Calculated properties

At the DFT (r2SCAN) level, an O atom (bonded to 3 In and 1 Ga; 3.16 Å from the defect) at an O vacancy with one H 3.2 Å away (charge -1; as H on metal; the missing O was bonded to 4 In; the metals nearest to the vacant site are In at 1.8 Å, In at 1.8 Å, In at 2.4 Å, In at 3.8 Å and In at 3.8 Å) in amorphous In-Ga mixed oxide with a molar In-to-Ga ratio of 3:1 (remark: not checked against measurements; a learned potential made the glass; metals trap two of the electrons, and in HSE06 such forms are almost never as stable as charge +1; without the cell's charged background, about 0.2 eV higher per unit of positive charge; with the core hole its sign may differ) shows an O 1s binding energy shift without final-state effects, relative to the O average in the defect-free film of 0.36 eV and an O 1s binding energy shift in the initial-state approximation, relative to the same atom without the defect of -0.05 eV. According to DFT (r2SCAN), an O atom (bonded to 1 Ga and 3 Zn; 3.05 Å from the defect) at an O vacancy (charge 0; the missing O was bonded to 3 Ga; nearest metals Ga at 1.6 Å, Ga at 1.7 Å, Ga at 2.4 Å, Zn at 3.0 Å and Zn at 3.4 Å) in amorphous Ga-Zn mixed oxide with a molar Ga-to-Zn ratio of 1:1 (remark: such values missed their lab check; a learned potential made the glass) has a ¹⁷O quadrupole coupling constant (C_Q) of 3.39 MHz and a quadrupolar asymmetry of 0.41. According to r2SCAN ΔSCF on r2SCAN+rVV10 geometries, a surface Hf atom (bonded to 6 O, and to O of the adsorbate; 1.9 Å below the adsorbate-free surface's top heavy atom; one of 4 alike) beside intact adsorbed Cr(CO)6 on hydroxylated monoclinic HfO2(-111), with 2.3 terminal OH and 2.3 bridging OH per nm² (coverage 0.76 per nm²) (remark: its lab check passed, but had no case like this; a bond of the surface opens; less sure for a transition metal in a compound) has an initial-state term of ΔEB(Hf 4f7/2) relative to the substrate line of 0.05 eV. At the HSE06 on r2SCAN geometries level, a Ga atom (bonded to 5 O; 3.29 Å from the defect) at interstitial H (charge -1; as H on metal; nearest metals Ga at 1.7 Å, In at 1.9 Å, Ga at 3.0 Å, Ga at 3.3 Å and In at 3.3 Å) in amorphous In-Ga oxide (In:Ga = 1:2) (remark: such values missed their lab check; a learned potential made the glass; usually not the lowest form at this charge) shows a C_Q (e²qQ/h) of ⁷¹Ga of 19.8 MHz. At the RPBE on r2SCAN geometries level, the recoil ejection of Fe from the surface of bare (100) face of Fe (outward normal recoil of the highest atom, an Fe with 9 Fe-Fe surface bonds, cell area 0.65 nm², 0 K) (remark: the same calculation in r2SCAN missed its lab check on differences between elements' cohesive energies) shows a ΔE for removal of neutral Fe to infinity (all atoms frozen) of 4.69 eV. According to r2SCAN molecular dynamics, one impact of a neutral 25 eV Ar atom on bare Cu(110) (incident along the normal, on a line that passes 1.25 Å from Cu at the top and 1.01 Å from Cu 1.1 Å below the top, slab at 0 K, depths below the host's highest atom, negative above it) (remark: one trajectory, not a mean) has a slab kinetic energy at 1.2 fs of 0.00 eV, a slab kinetic energy at 7.1 fs of 0.00 eV, a slab kinetic energy at 13 fs of 0.00 eV, a slab kinetic energy at 19 fs of 0.00 eV, a slab kinetic energy at 25.1 fs of 0.12 eV and a slab kinetic energy at 32.3 fs of 2.88 eV. At the HSE06-D3(BJ)//r2SCAN+rVV10 level, the etch step (*N)3Si(NH2) + HCl(g) → (*N)2SiCl(NH2) + *NH (HCl breaking the Si-N back bond) on NH2/NH-terminated β-Si3N4(10-10) (4.5 NH2/nm², 4.5 NH/nm²) (cell area 1.32 nm²) (remark: r2SCAN+rVV10 missed its lab check on barriers; a higher saddle may lie on the way; a proton is already shared or passed in the adsorbed state; the saddle covers only a later part of the step) shows an activation energy from the adsorbed state of 2.32 eV. At the r2SCAN+rVV10 level, SiMe3Cl adsorbed on GaN(0001), with H on three in four of the top Ga atoms (undissociated, 0.95 molecules/nm²) (remark: not checked against measurements; the slab has an unscreened polarization field; at best metastable, as a reacted form is lower in r2SCAN+rVV10; a bond of the surface opens) shows an adsorption energy (negative if bound) of -1.04 eV. According to ωB97M-V//ωB97X-D3(BJ), the gas-phase dissociation Nb(iPr)Cl4⁺ → Nb(iPr)Cl3⁺ + Cl (remark: not checked against measurements) has a 0 K dissociation energy of 1.81 eV. According to harmonic transition-state theory on RPBE//rev-vdW-DF2, MoOF4* dissociation to MoOF3* + F* on CO/Mo(110) with 10.7 CO species/nm² (supercell area of 1.12 nm²) (remark: a ligand has nearly left the adsorbed molecule; may be too fast, as any rise to the separated fragments isn't counted; the reactant is unbound in this method, so this means little) has a lg(k_fwd/s⁻¹) at 200 °C of 8.6, a lg(k_fwd/s⁻¹) at 300 °C of 9.3 and a lg(k_fwd/s⁻¹) at 400 °C of 9.8. At the r2SCAN+rVV10 level, the band of the C-C stretch of CH bonded to two C (mixed with the bend of CH bonded to two C; the 2nd highest in wavenumber of 4 such; one mode per cell) at the reacting site after the step Si-H* + SiPh(OMe)3 → Si-SiPh(OMe)2* + MeOH on Si(100)-(2×1), with one H on each dimer atom (1.2 nm² cell) (remark: not checked against measurements; the product may have lower forms) shows an infrared intensity per cell for polarization perpendicular to the surface of 0.0 km/mol. At the DFT (r2SCAN) level, Mg at the Ir Σ3 (112)[1-10] symmetric tilt GB (fcc) (substitutional at the most compressed Ir site, one solute per 0.72 nm²) (remark: this method missed its lab check) shows a segregation energy ΔE_seg from a bulk Ir substitutional site (negative if bound) of 0.27 eV. At the RPBE//rev-vdW-DF2 level, SiH4 adsorbed on Si-terminated tetragonal WSi2(112) precovered with 7.2 Si per nm² (1.24 nm² cell) (remark: the same calculation in rev-vdW-DF2 missed its lab check on clean surfaces) shows an adsorption energy E_ads (negative = bound) of 0.14 eV and an E_ads − E_ads(clean surface), positive if weaker of 0.04 eV. At the DFT (r2SCAN) level, a Se dopant on an O site in ferroelectric strontium bismuth tantalum oxide (site 8b, first coordination shell 1 × Ta, average site–Ta distance 1.89 Å) shows a nearest-neighbor Se-O distance (charge state +6) of 1.74 Å, an off-centre displacement of the Se atom at charge +6 of 1.37 Å, a nearest-neighbor Se-Ta distance (charge state 0) of 2.48 Å and an off-centre displacement of the Se atom at charge 0 of 0.61 Å. At the HSE06 at r2SCAN's lattice level, a complex of an Al dopant on a La site and an O vacancy in hexagonal lanthanum sesquioxide in P-3m1 (charge +1, at a 6-fold site of O, C1 but nearly Cs symmetry, local vibrational mode: the highest of 4) (remark: its lab check passed, but had no case like this) shows a harmonic wavenumber of 668 cm-1. At the r2SCAN with semicore states level, an O atom (bonded to 3 In at 2.07 to 2.18 Å) in amorphous In-Ga-Zn oxide (In:Ga:Zn = 3:2:1) (defect-free, quenched sample 6) (remark: such values missed their lab check; a learned potential made the glass) shows a ¹⁷O quadrupole coupling constant (C_Q) of 5.19 MHz. At the DFT (r2SCAN) level, an ordered substitutional alloy with V occupying 1/16 of the W sites in wolfram in Im-3m (uncharged W15V ordered cell, symmetry Pm-3m, pulled along [100] under uniaxial stress) shows a strain perpendicular to both the pulling direction and [010] at 1% axial extension of -0.3 %, a strain perpendicular to both the pulling direction and [010] at 2.5% axial extension of -0.6 %, a strain perpendicular to both the pulling direction and [010] at 5% axial extension of -1.3 %, a strain perpendicular to both the pulling direction and [010] at 7.5% axial extension of -2.0 %, a strain perpendicular to both the pulling direction and [010] at 10% axial extension of -2.7 % and a strain perpendicular to both the pulling direction and [010] at 12.5% axial extension of -3.5 %. At the hybrid DFT (HSE06) level, a complex of an Y dopant on a Zr site and H at an interstitial site in hafnium zirconate in Pc (polar orthorhombic phase, Hf and Zr in alternate (001) planes, charge -1, spin 1/2, about C1 symmetry, nucleus: Zr with 7 O at 2.04 to 2.31 Å, 3.55 Å from the atom with the most spin) (remark: hardly checked against measurements for such a metal; this charge is never the stable one; the orbital term is left out, and may be large; the isotropic part lacks core polarization) shows a ⁹¹Zr dipolar hyperfine term T (A∥ = a_iso + 2T) of -0.72 MHz. At the rev-vdW-DF2//r2SCAN+rVV10 level, the reaction Zn(acac)* + F* → Zn vacancy + ZnF(acac)(g) at a top Zn atom (originally bonded to 5 F) on (101) surface of ZnF2 (1.32 nm² supercell) (remark: not checked against measurements) shows a desorption energy of the volatile etch product of 2.99 eV. According to r2SCAN on r2SCAN+rVV10 geometries, a surface Zn atom (bonded to 3 O, and to I of the adsorbate; 1.2 Å below the adsorbate-free surface's top heavy atom; one of 2 alike) beside reacted SiH2I2 (split into SiH2 (on O) and 2 × I (on Zn)) on ZnO(0001) (wurtzite, hydroxylated, 5.6 bridging OH/nm²) (at a coverage of 0.92/nm²) (remark: the slab has an unscreened polarization field; other products may be lower) has an initial-state Bader charge of Zn (no core hole) of 1.16 e, a final-state Bader charge of Zn, including the core-hole charge of 1.70 e and a spread of the Zn 2p3/2 initial-state shifts across like atoms (highest minus lowest) of 0.17 eV. According to rev-vdW-DF2, N adsorbed on Si-terminated IrSi(011) (axes b < a < c, the most weakly bound atom of an adsorbed layer of 5.1 N atoms/nm² (4 per cell), with the others left on the surface, most stable site) (remark: the layer reconstructs the surface, and other reconstructions may be lower; metastable, as a structure with two adatoms bonded lies lower) has a N height above the topmost atoms of the clean surface of 0.76 Å, a N–Si NN distance of 1.75 Å, a N–Ir NN distance of 2.07 Å, a nearest-neighbor N–N distance between this atom and the rest of the layer of 4.00 Å and a net Bader charge of N of -1.26 e. At the DFT (r2SCAN) level, an In atom (bonded to 5 O; 3.04 Å from the defect) at interstitial H (charge +1; as a hydroxyl; nearest metals Zn at 2.6 Å, In at 2.7 Å, In at 3.0 Å, In at 3.0 Å and In at 3.0 Å) in amorphous mixed oxide of indium, gallium and zinc in the atomic proportions 2:1:1 (remark: such values missed their lab check, which had only other elements; a learned potential made the glass; includes a lasting rearrangement of the glass) shows a ¹¹⁵In nuclear quadrupole coupling constant (C_Q) of 184 MHz and a quadrupolar asymmetry of 0.35. According to B3LYP-D4/C-PCM, the first intermediate in the aqueous cleavage of the Si-O bond of Si(OSiH3)F2-OSiH3 (a cluster model of SiO2) by F⁻ (2 further explicit waters, etchant at 1 mol/L, associative path; at this point: adduct) has a Si–O_LG distance (LG: leaving group) of 1.655 Å. According to RPBE-D3(0) on r2SCAN+rVV10 geometries, one C atom on free-standing graphene with a Stone-Wales defect (remark: barely checked against measurements) has an adsorption energy at the most favorable site (isolated-atom reference, positive if exothermic) of 5.84 eV.